Relaxed structures from a DFT study of Se on Si's site next to interstitial O in Si (Fd-3m)

They can include metastable forms and reference structures, such as a clean host or a free molecule. Learned potentials proposed many of the starting structures, and made any amorphous part.

A periodic cell (OSeSi255, charge +2), relaxed in DD-r2SCAN (8.5% exact exchange):
257
Lattice="-10.8755 10.8755 10.8755 10.8755 -10.8755 10.8755 10.8755 10.8755 -10.8755" pbc="T T T"
Si 9.514 9.514 -9.514
Si 8.157 10.871 -8.154
Si 9.512 6.795 -6.797
Si 6.797 9.515 -6.795
Si 12.229 9.52 -6.802
Si 6.823 14.925 -6.8
Si 8.153 8.153 -5.439
Si 13.581 8.166 -5.442
Si 5.44 10.872 -5.434
Si 10.875 10.872 -5.441
Si 5.483 16.265 -5.428
Si 9.517 4.08 -4.077
Si 6.795 6.797 -4.077
Si 12.231 6.797 -4.086
Si 4.08 9.517 -4.075
Si 9.513 9.515 -4.083
Si 6.799 12.234 -4.076
Si 4.079 14.947 -4.076
Si 5.433 2.715 -2.715
Si 16.291 2.727 -2.706
Si 8.151 5.436 -2.72
Si 13.584 5.431 -2.73
Si 10.866 8.148 -2.728
Si 5.438 8.157 -2.718
Si 2.721 10.876 -2.717
Si 8.156 10.869 -2.718
Si 5.439 13.59 -2.714
Si 2.721 16.317 -2.722
Si 4.074 1.358 -1.357
Si 12.237 4.049 -1.385
Si 6.796 4.079 -1.358
Si 17.672 4.076 -1.359
Si 4.082 6.796 -1.361
Si 9.512 6.796 -1.36
Si 1.363 9.517 -1.359
Si 6.795 9.517 -1.357
Si 4.078 12.235 -1.357
Si 4.074 17.675 -1.357
Si 20.375 1.372 -1.329
Si 1.363 4.128 -1.308
Si 1.353 20.392 -1.346
Si -0.005 0.005 0.009
Si 5.435 0 0.002
Si 16.297 0 0.016
Si 2.718 2.723 0.006
Si 8.152 2.715 -0.002
Si 13.587 2.705 -0.004
Si 19.019 2.727 0.022
Si 5.437 5.437 0.001
Si 10.865 5.389 -0.046
Si 16.314 5.428 -0.001
Si -0.002 5.471 0.033
Si 13.579 8.119 -0.048
Si 2.72 8.156 -0.001
Si 8.151 8.157 0.003
Si 10.862 10.841 -0.023
Si 0.006 10.879 -0.002
Si 5.436 10.876 0.003
Si 2.719 13.598 -0.004
Si 8.152 13.59 0.004
Si 14.965 4.05 1.348
Si 12.26 6.706 1.292
Si 4.079 -1.36 1.36
Si 9.513 -1.359 1.358
Si 14.944 -1.361 1.369
Si 1.361 1.361 1.363
Si 6.795 1.359 1.359
Si 12.229 1.353 1.36
Si 17.669 1.352 1.368
Si -1.354 4.081 1.366
Si 4.081 4.08 1.363
Si 9.513 4.071 1.358
Si 1.365 6.816 1.379
Si 6.794 6.799 1.363
Si -1.347 9.519 1.36
Si 4.078 9.516 1.359
Si 9.505 9.526 1.369
Si 1.362 12.238 1.358
Si 6.794 12.233 1.363
Si -1.356 14.956 1.358
Si 4.074 14.956 1.357
Si 1.356 17.672 1.36
Si 10.87 8.049 2.591
Si 5.438 -2.719 2.718
Si 10.874 -2.715 2.718
Si 16.314 -2.717 2.718
Si 2.72 0 2.719
Si 8.155 0 2.716
Si 13.589 -0.001 2.724
Si 0.003 2.718 2.722
Si 5.441 2.722 2.719
Si 10.871 2.711 2.716
Si 16.317 2.705 2.726
Si -2.708 5.431 2.729
Si 2.72 5.439 2.722
Si 8.159 5.442 2.716
Si 13.606 5.394 2.707
Si 0.004 8.166 2.731
Si 5.432 8.157 2.72
Si -2.701 10.879 2.719
Si 2.719 10.876 2.717
Si 8.145 10.885 2.745
Si 0.003 13.597 2.715
Si 5.431 13.599 2.719
Si 2.715 16.315 2.717
Si -0.004 19.03 2.718
Si 12.403 9.188 3.91
Si 4.059 -4.06 4.073
Si 9.514 -4.073 4.075
Si 14.955 -4.072 4.081
Si 6.796 -1.358 4.074
Si 12.234 -1.359 4.079
Si -1.353 1.352 4.076
Si 4.08 1.362 4.075
Si 9.513 1.356 4.078
Si 14.953 1.353 4.083
Si 1.361 4.079 4.078
Si 6.801 4.082 4.079
Si 12.236 4.06 4.077
Si 15.021 6.706 4.053
Si -1.353 6.797 4.082
Si 4.078 6.796 4.081
Si 9.527 6.794 4.086
Si -4.05 9.512 4.073
Si 1.364 9.52 4.084
Si 6.784 9.517 4.085
Si -1.35 12.239 4.081
Si 4.075 12.236 4.076
Si 9.381 12.337 4.129
Si -4.076 14.958 4.089
Si 1.359 14.955 4.077
Si 6.745 15.003 4.075
Si 5.404 -5.405 5.439
Si 16.307 -5.436 5.438
Si 8.156 -2.714 5.433
Si 13.595 -2.715 5.439
Si 5.439 0.004 5.431
Si 10.878 0.002 5.434
Si -2.703 2.702 5.442
Si 2.722 2.721 5.434
Si 8.158 2.721 5.434
Si 13.597 2.711 5.442
Si 0.004 5.436 5.441
Si 5.442 5.442 5.437
Si 10.881 5.424 5.431
Si -2.71 8.148 5.447
Si 2.719 8.154 5.441
Si 8.161 8.173 5.435
Si 0.002 10.872 5.438
Si 5.428 10.88 5.443
Si -2.714 13.595 5.436
Si 2.715 13.593 5.434
Si -0.003 16.311 5.433
Si 10.863 -5.423 5.45
Si -5.415 10.841 5.451
Si 8.062 13.686 5.478
Si 9.495 -6.764 6.818
Si 6.793 -4.069 6.789
Si 12.238 -4.073 6.799
Si 4.078 -1.356 6.785
Si 9.525 -1.362 6.788
Si 1.356 1.364 6.788
Si 6.799 1.36 6.791
Si 12.235 1.356 6.8
Si -1.361 4.08 6.796
Si 4.08 4.081 6.793
Si 9.516 4.075 6.797
Si -4.078 6.796 6.801
Si 1.359 6.795 6.801
Si 6.805 6.8 6.792
Si 12.226 6.794 6.786
Si -6.807 9.526 6.807
Si -1.356 9.515 6.8
Si 4.076 9.514 6.799
Si -4.073 12.246 6.801
Si 1.362 12.227 6.791
Si 6.766 12.248 6.813
Si -6.793 14.945 6.794
Si 4.072 14.956 6.791
Si 9.453 9.534 6.86
Si 5.439 -2.711 8.141
Si 2.719 0.003 8.138
Si 8.175 0.007 8.138
Si 5.444 2.727 8.149
Si -0.004 13.577 8.14
Si 8.142 -5.412 8.171
Si 13.59 -5.438 8.156
Si 10.88 -2.714 8.157
Si 0.001 2.719 8.152
Si 10.879 2.72 8.155
Si -2.718 5.436 8.162
Si 2.725 5.437 8.158
Si 8.161 5.442 8.152
Si -5.441 8.157 8.162
Si 0.001 8.153 8.16
Si 5.441 8.159 8.154
Si 10.878 8.173 8.152
Si -2.72 10.869 8.157
Si 2.716 10.871 8.156
Si 8.11 10.902 8.203
Si 10.835 -8.065 8.251
Si 4.1 -4.097 9.488
Si 9.524 -4.069 9.52
Si 1.364 -1.364 9.488
Si 6.83 -1.37 9.483
Si -1.364 1.37 9.51
Si 4.078 1.358 9.495
Si 9.521 1.36 9.514
Si -4.08 4.079 9.517
Si 1.349 4.082 9.513
Si 6.8 4.082 9.513
Si 12.234 4.082 9.512
Si -1.361 6.797 9.518
Si 4.079 6.8 9.514
Si 9.521 6.8 9.508
Si -4.081 9.517 9.518
Si 1.357 9.515 9.516
Si 6.772 9.517 9.54
Si -1.363 12.234 9.514
Si 4.069 12.227 9.52
Si 5.497 0.027 10.816
Si 8.172 -2.711 10.873
Si 2.745 2.733 10.866
Si 8.164 2.727 10.868
Si -5.439 5.437 10.876
Si 0 5.439 10.881
Si 5.444 5.445 10.869
Si 10.876 5.442 10.871
Si -8.158 8.157 10.88
Si -2.72 8.157 10.875
Si 2.719 8.158 10.874
Si 8.159 8.159 10.871
Si -0.004 10.872 10.873
Si 4.237 -1.482 12.076
Si 6.825 -4.097 12.213
Si 1.272 1.43 12.16
Si 6.818 1.358 12.235
Si -1.357 4.07 12.23
Si 4.075 4.1 12.238
Si -4.077 6.796 12.231
Si 1.357 6.804 12.233
Si 6.799 6.8 12.234
Se 2.848 -0.056 13.465
Si 5.485 -2.756 13.609
Si 5.447 2.733 13.568
Si -2.719 5.437 13.598
Si 8.155 5.437 13.588
Si 2.715 5.452 13.598
Si -0.025 2.72 13.658
Si 4.153 1.43 15.04
Si 1.352 4.103 14.96
O 0.816 -0.458 15.497
Si 2.846 -2.827 16.318
Si 2.655 2.72 16.338
Si -0.224 0.261 16.536
Si 1.308 1.461 17.807
Si 2.692 0.01 19.043

A periodic cell (OSeSi255, charge +1, net moment 1 μB), relaxed in DD-r2SCAN (8.5% exact exchange):
257
Lattice="-10.8755 10.8755 10.8755 10.8755 -10.8755 10.8755 10.8755 10.8755 -10.8755" pbc="T T T"
Si 10.877 10.871 -10.867
Si 9.515 9.513 -9.511
Si 10.874 8.154 -8.154
Si 8.157 10.873 -8.153
Si 9.514 6.796 -6.796
Si 14.947 6.8 -6.8
Si 6.798 9.516 -6.794
Si 12.232 9.514 -6.796
Si 6.801 14.946 -6.796
Si 5.441 5.446 -5.436
Si 8.159 8.158 -5.436
Si 13.59 8.155 -5.439
Si 5.439 10.876 -5.436
Si 9.515 4.078 -4.079
Si 6.801 6.802 -4.076
Si 12.234 6.793 -4.081
Si 4.077 9.52 -4.079
Si 9.519 9.516 -4.077
Si 6.799 12.234 -4.076
Si 4.086 4.126 -4.035
Si 13.589 5.387 -2.767
Si 5.44 2.721 -2.718
Si 8.158 5.439 -2.718
Si 2.716 5.467 -2.692
Si 5.434 8.159 -2.722
Si 10.878 8.158 -2.717
Si 2.719 10.878 -2.719
Si 8.158 10.875 -2.718
Si 5.438 13.595 -2.721
Si 2.722 16.303 -2.711
Si 4.085 1.367 -1.351
Si 6.801 4.08 -1.358
Si 12.234 4.071 -1.364
Si 17.685 4.053 -1.372
Si 14.987 6.708 -1.446
Si 9.519 6.8 -1.359
Si 1.361 9.521 -1.358
Si 6.79 9.52 -1.366
Si 4.076 12.238 -1.361
Si 1.355 14.947 -1.354
Si 4.076 17.672 -1.358
Si 20.391 1.351 -1.348
Si 1.367 4.089 -1.344
Si 4.081 6.814 -1.343
Si 13.637 8.054 -0.124
Si 5.441 0.001 0.004
Si 10.873 0 -0.002
Si 16.305 0 0.008
Si 2.722 2.72 0.007
Si 8.158 2.72 0
Si 13.591 2.714 -0.002
Si 19.037 2.708 0.006
Si 0.006 5.439 0.009
Si 5.437 5.438 0.001
Si 10.875 5.439 0
Si 16.331 5.404 -0.018
Si 2.716 8.165 0.008
Si 8.144 8.153 -0.01
Si 0 10.877 0
Si 5.433 10.876 -0.003
Si 2.717 13.591 0.002
Si -0.002 16.31 0.003
Si 12.28 6.791 1.332
Si 9.486 9.539 1.339
Si 4.077 -1.356 1.36
Si 9.516 -1.356 1.36
Si 14.95 -1.36 1.363
Si 1.371 1.349 1.362
Si 6.799 1.363 1.361
Si 12.233 1.357 1.359
Si 17.672 1.354 1.364
Si -1.328 4.047 1.358
Si 4.08 4.08 1.364
Si 9.52 4.078 1.36
Si 14.962 4.066 1.351
Si 1.362 6.8 1.365
Si 6.796 6.797 1.361
Si -1.354 9.511 1.357
Si 4.077 9.519 1.36
Si 1.357 12.234 1.361
Si 6.788 12.242 1.352
Si 4.073 14.956 1.357
Si 1.356 17.671 1.361
Si 10.764 8.061 2.601
Si 5.43 -2.71 2.721
Si 10.877 -2.713 2.717
Si 16.315 -2.716 2.719
Si 2.722 -0.006 2.723
Si 8.156 0.002 2.719
Si 13.594 0 2.719
Si 0.019 2.7 2.724
Si 5.435 2.716 2.72
Si 10.874 2.716 2.719
Si 16.315 2.714 2.722
Si -2.671 5.387 2.724
Si 2.719 5.437 2.722
Si 8.148 5.428 2.715
Si 13.601 5.424 2.712
Si 0.001 8.155 2.723
Si 5.432 8.153 2.717
Si -2.711 10.874 2.715
Si 2.714 10.87 2.716
Si 8.136 10.882 2.72
Si -0.002 13.595 2.717
Si 5.43 13.596 2.715
Si -2.721 16.313 2.72
Si 2.716 16.313 2.718
Si 9.512 -4.066 4.073
Si 14.957 -4.071 4.081
Si 6.795 -1.354 4.077
Si 12.237 -1.358 4.076
Si -1.357 1.356 4.08
Si 4.077 1.358 4.08
Si 9.514 1.36 4.08
Si 14.954 1.357 4.08
Si 1.362 4.077 4.081
Si 6.791 4.072 4.083
Si 12.237 4.072 4.076
Si -1.357 6.793 4.079
Si 4.077 6.796 4.082
Si 9.501 6.777 4.09
Si 1.358 9.514 4.08
Si 6.786 9.513 4.077
Si -1.358 12.235 4.077
Si 4.075 12.225 4.067
Si 9.469 12.277 4.066
Si -4.079 14.954 4.08
Si 1.357 14.953 4.076
Si 6.781 14.965 4.071
Se 12.098 9.587 4.215
Si 10.864 -5.414 5.449
Si 8.159 -2.712 5.431
Si 13.596 -2.713 5.436
Si 0.001 -0.002 5.439
Si 5.437 0.002 5.438
Si 10.881 0.002 5.432
Si -2.717 2.715 5.442
Si 2.72 2.719 5.439
Si 8.153 2.716 5.441
Si 13.594 2.716 5.439
Si -5.438 5.439 5.438
Si 0.002 5.436 5.441
Si 5.435 5.435 5.44
Si 10.877 5.427 5.436
Si -2.721 8.158 5.435
Si 2.716 8.154 5.439
Si 8.146 8.156 5.435
Si -0.002 10.874 5.437
Si 5.429 10.871 5.436
Si -2.719 13.593 5.435
Si 2.714 13.576 5.419
Si -0.003 16.312 5.436
Si 5.428 16.314 5.432
Si 8.126 13.614 5.452
Si 10.725 11.019 5.587
Si 9.514 -6.792 6.798
Si 6.807 -4.085 6.779
Si 12.24 -4.066 6.801
Si 4.081 -1.364 6.791
Si 9.527 -1.359 6.786
Si 1.36 1.359 6.795
Si 6.793 1.358 6.803
Si 12.232 1.36 6.799
Si -1.359 4.078 6.798
Si 4.077 4.076 6.802
Si 9.512 4.074 6.801
Si 14.953 4.078 6.793
Si -4.079 6.8 6.794
Si 1.358 6.796 6.799
Si 6.793 6.792 6.8
Si 12.223 6.777 6.812
Si -6.777 9.538 6.827
Si -1.361 9.516 6.794
Si 4.073 9.513 6.798
Si 9.471 9.498 6.842
Si -4.078 12.233 6.792
Si 1.357 12.232 6.795
Si 6.786 12.226 6.798
Si 4.079 14.922 6.766
Si 5.45 -2.732 8.132
Si 2.723 -0.002 8.148
Si 8.173 -0.002 8.14
Si 10.861 -8.137 8.186
Si 8.157 -5.438 8.156
Si 10.882 -2.712 8.154
Si 0.002 2.718 8.156
Si 5.431 2.717 8.166
Si 10.872 2.716 8.16
Si -2.72 5.439 8.155
Si 2.718 5.438 8.158
Si 8.155 5.435 8.158
Si -5.427 8.153 8.169
Si -0.002 8.158 8.154
Si 5.434 8.155 8.157
Si 10.878 8.156 8.167
Si -8.158 10.881 8.177
Si -2.72 10.875 8.155
Si 2.715 10.873 8.156
Si 8.131 10.88 8.182
Si -0.004 13.59 8.154
Si 5.431 13.583 8.152
Si 9.534 -4.085 9.506
Si 1.382 -1.367 9.512
Si 6.831 -1.383 9.482
Si 4.072 1.347 9.523
Si -1.355 1.358 9.515
Si 9.51 1.358 9.52
Si -4.08 4.08 9.512
Si 1.357 4.079 9.516
Si 6.793 4.076 9.52
Si -1.362 6.802 9.512
Si 4.076 6.796 9.517
Si 9.513 6.792 9.519
Si -9.516 9.513 9.527
Si -4.072 9.52 9.523
Si 1.356 9.516 9.515
Si 6.781 9.51 9.531
Si -1.362 12.234 9.514
Si 4.074 12.23 9.516
Si 5.484 -0.015 10.829
Si 8.181 -2.732 10.863
Si 0.008 -0.007 10.876
Si -2.72 2.721 10.873
Si 2.72 2.725 10.884
Si 8.147 2.717 10.882
Si -5.439 5.438 10.876
Si -0.002 5.446 10.872
Si 5.436 5.44 10.876
Si -8.155 8.153 10.881
Si -2.716 8.159 10.879
Si 2.718 8.159 10.873
Si 8.156 8.155 10.879
Si 4.278 -1.614 12.035
Si 6.884 -4.168 12.201
Si 6.79 1.346 12.241
Si 1.247 1.467 12.233
Si -1.403 4.127 12.226
Si 4.072 4.089 12.241
Si 9.511 4.076 12.236
Si -4.095 6.814 12.232
Si 1.357 6.804 12.232
Si 6.796 6.796 12.237
O 3.231 -0.926 13.081
Si 5.562 -2.822 13.551
Si 5.429 2.725 13.593
Si -0.066 2.805 13.615
Si -2.746 5.467 13.597
Si 2.717 5.452 13.596
Si 2.524 0.324 13.788
Si 4.106 -4.085 14.909
Si 6.801 -1.367 14.931
Si 1.347 4.117 14.966
Si 4.08 1.467 15.066
Si 5.437 -0.007 16.305
Si 2.838 -2.817 16.425
Si 2.698 2.805 16.379
Si 1.372 1.401 17.719

A periodic cell (OSeSi255), relaxed in DD-r2SCAN (8.5% exact exchange):
257
Lattice="-10.8755 10.8755 10.8755 10.8755 -10.8755 10.8755 10.8755 10.8755 -10.8755" pbc="T T T"
Si 9.516 9.512 -9.514
Si 10.875 8.155 -8.155
Si 8.159 10.873 -8.155
Si 9.516 6.798 -6.796
Si 14.946 6.801 -6.8
Si 6.798 9.516 -6.794
Si 12.232 9.514 -6.796
Si 6.803 14.941 -6.794
Si 5.443 5.447 -5.435
Si 10.873 5.437 -5.438
Si 8.16 8.16 -5.435
Si 13.589 8.155 -5.438
Si 5.439 10.877 -5.436
Si 8.161 13.587 -5.434
Si 9.514 4.078 -4.078
Si 6.802 6.803 -4.075
Si 12.234 6.793 -4.079
Si 9.519 9.517 -4.075
Si 6.799 12.234 -4.075
Si 4.086 4.126 -4.038
Si 13.589 5.386 -2.764
Si 5.439 2.721 -2.718
Si 8.16 5.441 -2.716
Si 2.717 5.466 -2.692
Si 5.432 8.161 -2.723
Si 10.878 8.158 -2.714
Si 2.718 10.879 -2.719
Si 8.158 10.876 -2.716
Si 5.436 13.597 -2.722
Si 2.717 16.3 -2.709
Si 4.083 1.366 -1.353
Si 6.801 4.081 -1.358
Si 12.231 4.066 -1.365
Si 17.685 4.053 -1.372
Si 14.983 6.709 -1.44
Si 9.52 6.801 -1.354
Si 1.36 9.521 -1.357
Si 6.788 9.519 -1.368
Si 4.077 12.238 -1.36
Si 4.075 17.673 -1.364
Si 1.366 4.091 -1.343
Si 4.081 6.814 -1.343
Si 1.356 14.942 -1.35
Si 13.633 8.053 -0.115
Si 5.441 0.002 0.003
Si 10.873 0.001 -0.001
Si 16.307 -0.002 0.006
Si 2.723 2.721 0.007
Si 8.159 2.721 0.002
Si 13.592 2.713 -0.003
Si 19.039 2.706 0.003
Si 0.006 5.44 0.01
Si 5.44 5.44 0.004
Si 10.879 5.437 0.001
Si 16.329 5.402 -0.016
Si 2.718 8.166 0.009
Si 8.146 8.16 -0.009
Si -0.002 10.877 0.002
Si 5.434 10.877 -0.004
Si 2.716 13.588 0.006
Si -0.002 16.309 0.002
Si 0.004 21.745 0.004
Si 12.268 6.788 1.333
Si 9.489 9.53 1.342
Si 4.076 -1.356 1.358
Si 9.517 -1.356 1.362
Si 14.95 -1.361 1.363
Si 1.371 1.349 1.36
Si 6.798 1.363 1.361
Si 12.233 1.358 1.36
Si 17.673 1.354 1.362
Si -1.33 4.047 1.358
Si 4.081 4.081 1.364
Si 9.519 4.08 1.362
Si 14.959 4.066 1.354
Si 1.362 6.801 1.367
Si 6.801 6.798 1.362
Si -1.356 9.511 1.358
Si 4.079 9.52 1.362
Si 1.357 12.231 1.364
Si 6.79 12.241 1.354
Si 4.074 14.956 1.357
Si 1.356 17.672 1.358
Si 10.746 8.04 2.591
Si 5.429 -2.71 2.72
Si 10.877 -2.713 2.718
Si 16.315 -2.717 2.719
Si 2.72 -0.007 2.723
Si 8.157 0.003 2.719
Si 13.593 0 2.72
Si 0.019 2.7 2.723
Si 5.431 2.712 2.722
Si 10.875 2.719 2.72
Si 16.315 2.713 2.721
Si -2.675 5.386 2.724
Si 2.721 5.438 2.722
Si 8.146 5.425 2.721
Si 13.602 5.432 2.711
Si 0 8.155 2.723
Si 5.436 8.154 2.717
Si -2.715 10.873 2.717
Si 2.715 10.869 2.718
Si 8.143 10.884 2.717
Si -0.003 13.594 2.718
Si 5.431 13.596 2.714
Si -2.718 16.317 2.721
Si 2.715 16.314 2.717
Si 9.512 -4.067 4.074
Si 14.956 -4.072 4.08
Si 6.794 -1.354 4.077
Si 12.236 -1.358 4.077
Si -1.355 1.354 4.08
Si 4.073 1.356 4.08
Si 9.514 1.361 4.081
Si 14.953 1.358 4.08
Si 1.362 4.077 4.081
Si 6.787 4.066 4.081
Si 12.236 4.08 4.077
Si -1.359 6.793 4.079
Si 4.079 6.797 4.081
Si 9.498 6.772 4.083
Si 1.358 9.514 4.08
Si 6.794 9.513 4.076
Si -1.36 12.235 4.078
Si 4.078 12.224 4.067
Si -4.075 14.959 4.08
Si 1.357 14.953 4.076
Si 6.78 14.966 4.071
Se 12.094 9.587 4.219
Si 10.866 -5.417 5.447
Si 8.158 -2.712 5.432
Si 13.595 -2.713 5.436
Si 0.002 -0.003 5.44
Si 5.436 0.001 5.439
Si 10.879 0.002 5.434
Si 2.719 2.719 5.441
Si 8.151 2.715 5.443
Si 13.593 2.719 5.438
Si 0 5.437 5.44
Si 5.435 5.434 5.439
Si 10.873 5.434 5.44
Si -2.724 8.158 5.435
Si 2.717 8.155 5.438
Si 8.154 8.152 5.435
Si -0.002 10.873 5.436
Si 5.433 10.869 5.434
Si -2.721 13.594 5.437
Si 2.715 13.575 5.419
Si 8.128 13.612 5.446
Si 5.427 16.316 5.431
Si 9.516 -6.797 6.797
Si 6.806 -4.085 6.782
Si 12.239 -4.067 6.801
Si 4.079 -1.365 6.794
Si 9.523 -1.358 6.79
Si 14.951 -1.356 6.795
Si 1.359 1.359 6.797
Si 6.791 1.358 6.804
Si 12.232 1.361 6.799
Si -1.36 4.078 6.799
Si 4.076 4.078 6.801
Si 9.513 4.074 6.8
Si 14.951 4.08 6.794
Si -4.084 6.801 6.793
Si 1.358 6.798 6.797
Si 6.796 6.793 6.797
Si 12.23 6.772 6.815
Si -6.78 9.53 6.824
Si -1.363 9.517 6.794
Si 4.076 9.512 6.796
Si 9.48 9.501 6.832
Si -4.082 12.232 6.79
Si 1.357 12.229 6.793
Si 6.791 12.225 6.795
Si 4.079 14.923 6.767
Si 5.447 -2.733 8.136
Si 8.166 -0.004 8.147
Si 5.434 13.581 8.149
Si 10.867 -8.139 8.184
Si 8.159 -5.44 8.154
Si 10.881 -2.712 8.155
Si 2.721 -0.002 8.152
Si 0.001 2.718 8.158
Si 5.429 2.717 8.167
Si 10.87 2.715 8.162
Si -2.722 5.441 8.153
Si 2.716 5.441 8.155
Si 8.156 5.435 8.157
Si -5.429 8.16 8.167
Si -0.003 8.16 8.153
Si 5.436 8.154 8.155
Si 10.878 8.152 8.159
Si -8.155 10.884 8.17
Si -2.723 10.876 8.155
Si 2.717 10.873 8.154
Si 8.137 10.875 8.176
Si -0.004 13.587 8.151
Si 9.531 -4.085 9.507
Si 1.379 -1.365 9.518
Si 6.821 -1.38 9.492
Si 4.07 1.35 9.524
Si -1.353 1.357 9.52
Si 9.509 1.358 9.522
Si -4.08 4.081 9.512
Si 1.358 4.083 9.512
Si 6.793 4.077 9.52
Si -1.363 6.803 9.511
Si 4.077 6.797 9.516
Si 9.516 6.793 9.517
Si -9.514 9.513 9.518
Si -4.07 9.519 9.525
Si 1.356 9.516 9.515
Si 6.785 9.509 9.528
Si -1.363 12.234 9.513
Si 4.075 12.229 9.515
Si 9.517 12.225 9.522
Si 5.472 -0.01 10.841
Si 8.176 -2.733 10.866
Si 0.009 -0.003 10.885
Si -2.72 2.721 10.874
Si 2.716 2.728 10.88
Si 8.146 2.717 10.884
Si -5.442 5.44 10.873
Si -0.003 5.447 10.87
Si 5.436 5.44 10.877
Si -8.155 8.154 10.877
Si -2.715 8.161 10.881
Si 2.718 8.159 10.873
Si 8.157 8.154 10.877
Si 4.261 -1.608 12.052
Si 6.877 -4.166 12.205
Si 6.789 1.35 12.242
Si 1.261 1.469 12.232
Si -1.4 4.126 12.227
Si 4.073 4.086 12.24
Si 9.512 4.078 12.236
Si -4.095 6.814 12.231
Si 1.357 6.803 12.232
Si 6.797 6.797 12.236
O 3.211 -0.938 13.102
Si 5.553 -2.822 13.556
Si 5.433 2.728 13.597
Si -0.064 2.799 13.61
Si 2.716 5.449 13.596
Si -2.746 5.466 13.596
Si 2.511 0.33 13.802
Si 4.104 -4.087 14.92
Si 6.795 -1.365 14.934
Si -1.403 1.401 14.941
Si 1.348 4.111 14.965
Si 4.081 1.469 15.052
Si 5.436 -5.438 16.31
Si 5.428 -0.003 16.304
Si 2.847 -2.836 16.442
Si 2.703 2.799 16.377
Si -0.149 0.158 16.462
Si 1.372 1.401 17.715
